We ran r²SCAN on a (110) slab of Lu<sub>3</sub>Ru<sub>2</sub>Ge<sub>3</sub> (space group Cmcm) (7.8 Å film) and found that its surface energy is 1.85 J/m².
When the (11-20) surface of PbRuTeO6 (space group P312) (5.3 Å film) is calculated with GGA-PBEsol, the surface energy is 0.44 J/m².
When a (100) slab of MgZnTe<sub>2</sub> (space group Pna2<sub>1</sub>) (11.4 Å film) is calculated with HISS (remark: doubtful: it includes the strain energy of another functional's geometry), the surface energy is 0.31 J/m².
When a (001) slab of V<sub>2</sub>Ru<sub>2</sub>Ga (space group Cmcm) (8.3 Å film) is calculated with WC (remark: doubtful: it includes the strain energy of another functional's geometry), the surface energy is 2.56 J/m².
When a (100) slab of KAg<sub>2</sub>VO<sub>4</sub> (space group I-42m) (5.8 Å film) is calculated with HSE, the surface energy is 0.31 J/m².
When a (100) slab of SrRhGe<sub>3</sub> (space group I4mm) (6.6 Å film) is calculated with r2SCAN+SOC (remark: doubtful: it includes the strain energy of another functional's geometry), the surface energy is 0.90 J/m².
When the (110) surface of Li2SiO3 (space group Cmc21) (4.7 Å film) is calculated with r2SCAN+D3(BJ) (remark: doubtful: it includes the strain energy of another functional's geometry), the surface energy is 1.28 J/m².
When a (11-20) slab of Nb<sub>4</sub>AlGeC<sub>2</sub> (space group P-6m2) (6.3 Å film) is calculated with SevenNet-l3i5 (machine-learned potential), the surface energy is 2.11 J/m².
We ran GGA-PBEsol on a (010) slab of Zr<sub>2</sub>TiC<sub>2</sub> (space group C2/m) (9.3 Å film) and found that its surface energy is 1.80 J/m².
When a (110) slab of potassium astatide (KAt) (space group Fm-3m) (12.7 Å film) is calculated with r2SCAN+D3(BJ)-ATM, the surface energy is 0.25 J/m².
When a (001) slab of Ba<sub>3</sub>Si<sub>2</sub>As<sub>4</sub> (space group C2/c) (12.9 Å film) is calculated with r2SCAN+D4 (remark: doubtful: it includes the strain energy of another functional's geometry), the surface energy is 0.44 J/m².
We ran N12 on a (110) slab of Y<sub>4</sub>CuIn (space group P2<sub>1</sub>/m) (8.3 Å film) (remark: doubtful: it includes the strain energy of another functional's geometry) and found that its surface energy is 1.20 J/m².
We ran N12 on the (110) surface of Sr2In3Bi2 (space group C2/m) (9.5 Å film) (remark: doubtful: it includes the strain energy of another functional's geometry) and found that its surface energy is 0.40 J/m².
We ran GGA-PBEsol on a (100) slab of ZrGa<sub>2</sub>Al (space group I-4m2) (5.8 Å film) and found that its surface energy is 1.80 J/m².
When a (110) slab of PdNi<sub>2</sub>Sn<sub>4</sub> (space group C2/m) (3.9 Å film) is calculated with MACE-MPA-0 (machine-learned potential), the surface energy is 0.86 J/m².
We ran r2SCAN+SOC on a (100) slab of ZrRhCuSi<sub>2</sub> (space group I-4m2) (5.6 Å film) and found that its surface energy is 2.25 J/m².
When a (010) slab of Ni<sub>7</sub>Al<sub>3</sub> (space group C2/m) (7.3 Å film) is calculated with optPBE-vdW (remark: doubtful: it includes the strain energy of another functional's geometry), the surface energy is 2.16 J/m².
When a (111) slab of Ni<sub>2</sub>As (space group Fm-3m) (15.6 Å film) is calculated with HSEsol (remark: doubtful: it includes the strain energy of another functional's geometry), the surface energy is 0.90 J/m².
When a (101) slab of SrCo<sub>2</sub>Sb<sub>2</sub> (space group I4/mmm) (12.0 Å film) is calculated with PET-OMat-S (machine-learned potential), the surface energy is 0.70 J/m².
When the (100) surface of LaCuIrGe2 (space group I-4m2) (6.3 Å film) is calculated with rev-vdW-DF2 (remark: doubtful: it includes the strain energy of another functional's geometry), the surface energy is 1.34 J/m².
When a (110) slab of Ru<sub>2</sub>PtNiAl<sub>4</sub> (space group P4/mmm) (4.3 Å film) is calculated with r²SCAN, the surface energy is 2.17 J/m².
We ran BEEF-vdW on a (100) slab of Mg<sub>5</sub>Sb (space group Cmmm) (6.6 Å film) (remark: doubtful: it includes the strain energy of another functional's geometry) and found that its surface energy is 0.66 J/m².
We ran HSE12s on the (11-20) surface of SrCaAu2Sn2 (space group P-3m1) (4.8 Å film) (remark: doubtful: it includes the strain energy of another functional's geometry) and found that its surface energy is 0.77 J/m².
When the (100) surface of Sr8Ca (space group I4/mmm) (12.4 Å film) is calculated with r2SCAN+rVV10, the surface energy is 0.51 J/m².
When a (010) slab of In<sub>2</sub>ZrTe<sub>3</sub> (space group C2/m) (19.2 Å film) is calculated with GGA-PBEsol, the surface energy is 0.58 J/m².
When a (001) slab of PtPS (space group P2<sub>1</sub>3) (8.7 Å film) is calculated with LDA (remark: doubtful: it includes the strain energy of another functional's geometry), the surface energy is 0.74 J/m².
We ran r²SCAN on a (100) slab of NpOSe (space group P4/nmm) (9.5 Å film) (remark: doubtful: it includes the strain energy of another functional's geometry) and found that its surface energy is 0.82 J/m².
We ran PET-MAD-S 1.6 (machine-learned potential) on the (001) surface of Zr5Se4 (space group I4/m) (7.2 Å film) and found that its surface energy is 1.28 J/m².
When a (10-10) slab of Co<sub>3</sub>Zn (space group R-3m) (5.8 Å film) is calculated with GGA-PBEsol, the surface energy is 2.33 J/m².
We ran HSE on a (110) slab of Cu<sub>2</sub>CdSiS<sub>2</sub>Te<sub>2</sub> (space group Fmm2) (5.8 Å film) and found that its surface energy is 0.25 J/m².
When a (11-20) slab of BaPdP (space group P-6m2) (8.3 Å film) is calculated with r²SCAN, the surface energy is 0.87 J/m².
We ran HSE on the (100) surface of Rb2CaCl2I2 (space group I4/mmm) (5.3 Å film) and found that its surface energy is 0.16 J/m².